Hf3Nb intermetallic (space group Cmcm) was studied in PET-OMat-S (machine-learned potential), where its formation enthalpy equals 0.06 eV/atom.

Within r²SCAN+D3(BJ), the vanadium hafnium tantalum telluride VHfTaTe6 (space group R3) (remark: doubtful: it includes the strain energy of another functional's geometry) is found to have a formation enthalpy of -0.60 eV/atom.

GeNiSi (space group Pnma) was studied in LDA (remark: doubtful: it includes the strain energy of another functional's geometry), where its formation enthalpy equals -0.21 eV/atom.

the tantalum iridium germanide TaIrGe (space group P-42m) was studied in HSE06 (remark: doubtful: it includes the strain energy of another functional's geometry), where its formation enthalpy equals -0.54 eV/atom.

Within SCAN, the cadmium aluminum fluoride CdAlF5 (space group Immm) (remark: doubtful: it includes the strain energy of another functional's geometry) is found to have a formation enthalpy of -3.26 eV/atom.

CoSCl (space group C2/m) was studied in r²SCAN+rVV10, where its formation enthalpy equals -0.76 eV/atom.

BaPb3 (space group R-3m) was studied in PET-OMAD-S (machine-learned potential), where its formation enthalpy equals -0.41 eV/atom. In the lab, it shows a formation enthalpy of -42 kcal/mol (298 K).

Within MACE-MPA-0 (machine-learned potential), BaCuZn2 (space group R3m) is found to have a formation enthalpy of -0.17 eV/atom.